Computed values

Q: What does PET-MAD (a learned potential, unrelaxed) give for the S_Si impurity at film site 3 in wide sample 8 of the Si/a-Ti0.50Si0.50 interface (local coordination 6 Ti + 1 Si)?
A: The impurity segregation energy from the bulk is -2.17 eV.

Q: What does r2SCAN (VASP, relaxed, force limit: 0.01) give for Ga replacing Ge in layer 1 at an amorphous Ti0.50(Si,Ge)0.50 contact to Si0.5Ge0.5 (sample 9, site 4, nearest neighbours: 3 Ti, 2 Ge, 1 Si)?
A: The impurity segregation energy from the bulk is -0.534 eV, the shift in the Schottky barrier for electrons is 0.135 eV and the volume expansion caused by the dopant is -2.58 Å^3.

Q: What does PET-MAD (a learned potential, unrelaxed) give for selenium incorporated interstitially in an amorphous Ti0.33Si0.67 film contacting Si (site 2 of sample 3, with 2 titanium and 6 silicon neighbors)?
A: The impurity segregation energy from the bulk is 0.0218 eV.

Q: What does B3LYP-D4 (Psi4) give for the reaction of HF2Si-OSiF3 with two HF molecules?
A: The activation energy is 0.323 eV and the energy of reaction is -0.110 eV.

Task: estimate the r2SCAN (VASP, relaxed) result for substitutional Sn on Si site 8 (8 Ti and 1 Si neighbors) in the film of the amorphous Ti0.62Si0.38/Si contact (sample 2).
Answer: impurity segregation energy from the bulk 0.785 eV, shift in the Schottky barrier for electrons 0.0411 eV and volume expansion caused by the dopant 4.58 Å^3

Task: estimate the PET-MAD (a learned potential) result for the a-SiO2 model D O migration path O→Si⁴⁺→O (site 18, θ(Si-O-Si) = 116°, 148°).
Answer: energy difference for the hop (final minus initial) 1.14 eV and migration energy barrier 2.68 eV

Q: What does PET-MAD (a learned potential) give for Be hopping along O-Si⁴⁺-O at a Si(110)/SiO2 interface, model H (around 10: Si-O-Si 122° and 120°)?
A: The energy difference for the hop (final minus initial) is -0.188 eV and the migration energy barrier is 0.973 eV.

Task: estimate the PET-MAD (a learned potential) result for the (11-24) ruthenium grain boundary containing an interstitial carbon impurity in cavity 1.
Answer: segregation energy normalized by the number of defects -1.29 eV and GB excess volume 0.443 Å

Q: What does PET-MAD (a learned potential) give for the O–Si⁴⁺–O hop of B around site 13 (∠Si–O–Si = 120° and 151°) in a-SiO2 with one VO?
A: The energy difference for the hop (final minus initial) is -0.181 eV and the migration energy barrier is 2.14 eV.

Task: estimate the PET-MAD (a learned potential) result for C hopping along Si⁰-Ge(for Si¹⁺)-O at a Si(110)/SiO2 interface, model D (entry 35: Si-Si 2.38 Å, Si-O-Si 140°).
Answer: formation energy with the atom's chemical potential taken in crystalline Si 0.662 eV and migration energy barrier 2.61 eV

Q: What does PET-MAD (a learned potential) give for an O adlayer on a monolayer Re film on Ta(110) under an imposed strain of -4.9%?
A: The O adatom adsorption energy (1/4 ML) is -4.55 eV, the adsorption energy of oxygen on increasing the coverage from 1/4 to 1/2 ML is -4.16 eV, the differential O adsorption energy from 1/2 to 1 ML is -3.43 eV and the ν(O–surface) at 1/4 ML coverage is 485 1/cm.

Task: estimate the HSE06 (our DFT code, free layers: 2, layers: 4, vacuum ang: 20) result for atomic oxygen on the Y(0001) surface.
Answer: O adatom adsorption energy (1/4 ML) -6.61 eV, adsorption energy of oxygen on increasing the coverage from 1/4 to 1/2 ML -6.51 eV, differential O adsorption energy from 1/2 to 1 ML -6.39 eV and change in work function at a coverage of 1/4 monolayer -0.02 eV

Q: What does PET-MAD (a learned potential) give for the C jump along CH2–Si(IV)–CH2, with CH2 substituted for O, in model D of the SiO2/Si(110) interface (around site 29, Si–O–Si bond angles 158° and 144°) strained by +2.0%?
A: The energy difference for the hop (final minus initial) is -0.110 eV and the migration energy barrier is 3.12 eV.

Task: estimate the PET-MAD (a learned potential) result for the Si-doped Cu Σ17(223) grain boundary (structure II, interstitial sites 1 and 2 both occupied).
Answer: segregation energy normalized by the number of defects -0.0212 eV, grain boundary excess energy 0.875 J m⁻² and GB excess volume 1.06 Å

Task: estimate the r2SCAN (VASP, relaxed) result for substitutional As on Si site 1 of plane 3, with 4 Si nearest neighbors, in sample 1 of an amorphous Zr0.50Si0.50 contact to Si.
Answer: impurity segregation energy from the bulk -0.663 eV, shift in the Schottky barrier for electrons -0.550 eV and volume expansion caused by the dopant 1.52 Å^3

Task: estimate the PET-MAD (a learned potential) result for atomic oxygen on the V(110) surface.
Answer: O adatom adsorption energy (1/4 ML) -6.42 eV, adsorption energy of oxygen on increasing the coverage from 1/4 to 1/2 ML -5.71 eV, differential O adsorption energy from 1/2 to 1 ML -4.74 eV and ν(O–surface) at 1/4 ML coverage 535 1/cm